{"formula": "wurtzite gallium nitride", "sg": "P6_3mc, no. 186", "case": "gold interstitial (Au_i), charge 0, spin 1/2, about C1 symmetry, nucleus: Ga with 4 N at 1.93 to 1.96 Å, 3.46 Å from the atom with the most spin", "xc": "hybrid DFT (HSE06)", "remark": "the isotropic part lacks core polarization", "principal ⁶⁹Ga hyperfine value (smallest in size) [MHz]": 87.5, "principal ⁶⁹Ga hyperfine value (middle in size) [MHz]": 87.7, "principal ⁶⁹Ga hyperfine value (largest in size) [MHz]": 101}
{"formula": "beta-Ga2O3", "sg": "C2/m", "case": "Be on Ga's site next to Ge on Ga's site, charge +1, spin 1/2, on the Ga site with 4 O at a mean 1.84 Å and the Ga site with 4 O at a mean 1.84 Å, about C1 symmetry, nucleus: Ga with 6 O at 1.91 to 2.12 Å, 2.12 Å from the atom with the most spin", "xc": "hybrid DFT (HSE06)", "remark": "the isotropic part lacks core polarization", "principal ⁶⁹Ga hyperfine value (smallest in size) [MHz]": -42.5, "principal ⁶⁹Ga hyperfine value (middle in size) [MHz]": -42.9, "principal ⁶⁹Ga hyperfine value (largest in size) [MHz]": -44.8}
{"formula": "cubic gallium phosphide", "case": "mercury atom occupying a gallium lattice site (HgGa), charge 0, spin 1/2, about Cs symmetry, nucleus: Ga with 4 P at 2.34 to 2.37 Å, 2.34 Å from the atom with the most spin, mean of 2 alike", "xc": "hybrid DFT (HSE06)", "remark": "probably depends on the cell's size; sensitive to the k-mesh; the isotropic part lacks core polarization", "principal ⁶⁹Ga hyperfine value (smallest in size) [MHz]": -35.8, "principal ⁶⁹Ga hyperfine value (middle in size) [MHz]": -42.1, "principal ⁶⁹Ga hyperfine value (largest in size) [MHz]": -43.7}
{"formula": "InGaZnO4", "sg": "P2/m", "case": "vanadium (V, which isn't a vacancy) on Ga's site, Ga and Zn ordered in rows, charge 0, spin 1, about Cs symmetry, nucleus: Ga with 5 O at 1.87 to 2.15 Å, 3.09 Å from the atom with the most spin", "xc": "hybrid DFT (HSE06)", "remark": "the isotropic part lacks core polarization", "principal ⁶⁹Ga hyperfine value (smallest in size) [MHz]": 46.2, "principal ⁶⁹Ga hyperfine value (middle in size) [MHz]": 46.3, "principal ⁶⁹Ga hyperfine value (largest in size) [MHz]": 49.8}
{"formula": "ZB gallium arsenide", "case": "tantalum interstitial (Ta_i), charge +2, spin 3/2, about Td symmetry, nucleus: Ga with 4 As at 2.45 to 2.46 Å, 8.39 Å from the atom with the most spin, mean of 24 alike", "xc": "hybrid DFT (HSE06)", "remark": "the isotropic part lacks core polarization", "principal ⁶⁹Ga hyperfine value (smallest in size) [MHz]": 0.95, "principal ⁶⁹Ga hyperfine value (middle in size) [MHz]": 0.98, "principal ⁶⁹Ga hyperfine value (largest in size) [MHz]": 1.28}
{"formula": "B4 zinc oxide", "case": "copper–gallium defect pair (CuZn–GaZn), charge +1, spin 1/2, about C1 symmetry, nucleus: Ga with 4 O at 1.84 to 1.87 Å, part of the defect, 3.37 Å from the atom with the most spin", "xc": "hybrid DFT (HSE06)", "remark": "rough, as it's sensitive to the k-mesh; the isotropic part lacks core polarization", "principal ⁶⁹Ga hyperfine value (smallest in size) [MHz]": -0.04, "principal ⁶⁹Ga hyperfine value (middle in size) [MHz]": -1.25, "principal ⁶⁹Ga hyperfine value (largest in size) [MHz]": -1.44}
{"formula": "rutile tin dioxide", "case": "gallium–niobium defect pair (GaSn–NbSn), charge +1, spin 1/2, about Cs symmetry, nucleus: Ga with 5 O at 1.91 to 2.17 Å, part of the defect, 2.17 Å from the atom with the most spin", "xc": "hybrid DFT (HSE06)", "remark": "the isotropic part lacks core polarization", "principal ⁶⁹Ga hyperfine value (smallest in size) [MHz]": -32.3, "principal ⁶⁹Ga hyperfine value (middle in size) [MHz]": -34.0, "principal ⁶⁹Ga hyperfine value (largest in size) [MHz]": -35.7}
{"formula": "theta-alumina", "case": "gallium–vacancy defect pair (GaAl–VAl), charge -2, spin 1/2, on the Al site with 4 O at a mean 1.77 Å and the Al site with 4 O at a mean 1.77 Å, about C1 symmetry, nucleus: Ga with 4 O at 1.82 to 1.88 Å, part of the defect, 6.04 Å from the atom with the most spin", "xc": "hybrid DFT (HSE06)", "remark": "the isotropic part lacks core polarization", "principal ⁶⁹Ga hyperfine value (smallest in size) [MHz]": -0.08, "principal ⁶⁹Ga hyperfine value (middle in size) [MHz]": -0.09, "principal ⁶⁹Ga hyperfine value (largest in size) [MHz]": 0.13}